DFT results

wurtzite AlN (P63mc), As on Al's site, charge +1, spin 1/2, about Cs symmetry, nucleus: Al with 4 N at 1.87 to 1.91 Å, 1.91 Å from the atom with the most spin
functional: HSE
remark: this charge is never the stable one; the isotropic part lacks core polarization
²⁷Al isotropic hyperfine coupling constant: -8.08 MHz
²⁷Al anisotropic hyperfine constant b (A∥ = a + 2b): 0.72 MHz

HCl-mediated Ge–O bond scission in the GeO₂ model cluster Ge(OH)₂F-OGe(OH)₃ in water, associative mechanism, 3 additional explicit waters, preformed etchant complex at 1 mol/L
functional: LC-ωPBE-D3(BJ)/SMD//B3LYP-D4
remark: this method missed its lab check
Gibbs free energy of association of the separated reactants into the reactant complex at 25 °C: 10.8 kJ mol⁻¹
ΔG_TS1 relative to the sum of the isolated reactants (Ge–Cl bond making, T = 25 °C): 15.3 kJ mol⁻¹
relative free energy ΔG of the adduct IM1 at 25 °C (separated reactants taken as zero): 4.9 kJ mol⁻¹
Gibbs energy ΔG of transition state 2 (transfer of hydrogen) relative to the infinitely separated reactants at 25 °C: 12.5 kJ mol⁻¹
second-intermediate free energy referenced to the free reactants (adduct, 25 °C): 10.9 kJ mol⁻¹
TS3 free energy vs. free reactants (Ge-O bond rupture, 25 °C): 32.9 kJ mol⁻¹

(001)-oriented ferroelectric BaTiO₃ film (P4mm) sandwiched between short-circuited iridium-terminated IrAl(001) electrodes, 16 cation planes thick, ending in TiO2 below and BaO above, CsCl-type IrAl strained to fit the film, abrupt single-domain model, polarized toward the top interface, planes counted from the interface that the polarization points away from
functional: r2SCAN+rVV10
remark: not checked against measurements; the electrode is strained by up to 6.2%
mean cation Bader charge q_Bader in cation plane 13: 2.28 e
mean cation Bader charge q_Bader in cation plane 14: 1.57 e
mean cation Bader charge q_Bader in cation plane 15: 2.27 e
mean cation Bader charge q_Bader in cation plane 16: 1.53 e

Ag(111) slab, initially bare, with Cl surface coverage of 3.5 atoms per square nanometre, removal of one surface atom as AgCl(g), lateral cell area of 0.86 nm²
functional: r2SCAN+rVV10
remark: not checked against measurements; an upper bound
energy cost of removal at the easiest site found, with any ligands abstracted from the surface: 3.76 eV

clean, distorted cubic TaN(100) surface, N atom (bonded to N, and to Ta of the surface) of intact adsorbed N2O, coverage 0.65 × 10¹⁴ cm⁻²
functional: r2SCAN ΔSCF on r2SCAN+rVV10 geometries
remark: not checked against measurements; the thin slab distorts; the surface is metastable, as it has a lower form; the slab is probably too thin, so it may be 0.4 eV off; at best metastable, as a reacted form is lower
N 1s core-level shift (CLS) in binding energy from N bonded to N in the free N₂O molecule, after addition of the adsorbate-free work function: -8.06 eV
initial-state contribution to the N 1s core-level shift relative to N bonded to N in gas-phase N₂O (work function of the adsorbate-free surface added): -2.97 eV
final-state contribution ΔE_final to the N 1s BE shift from N bonded to a neighboring N in gaseous N₂O (vacuum-referenced by adding the adsorbate-free surface's work function): -5.09 eV

gas-phase dissociation ScCl3(NCMe)⁻ → ScCl2(NCMe)⁻ (rearranged) + Cl, NCMe: acetonitrile
functional: ωB97M-V//ωB97X-D3(BJ)
remark: not checked against measurements
D(0 K): 2.85 eV

Mo₃NiB₃ (No. 63), r2SCAN-optimized geometry with lattice parameters a < b < c
functional: LAK
vF (Fermi-surface average): 4.42 ×10⁵ m/s

Y₃Pd₂ (No. 148), r²SCAN geometry
functional: r2SCAN + spin-orbit coupling
remark: a lower, magnetic state may exist
specific Sharvin conductance, (0001) plane: 0.305 ×10¹⁵ S/m²
specific Sharvin conductance, (101̄0) plane: 0.241 ×10¹⁵ S/m²
specific Sharvin conductance, (112̄0) plane: 0.240 ×10¹⁵ S/m²
specific Sharvin conductance, (101̄1) plane: 0.255 ×10¹⁵ S/m²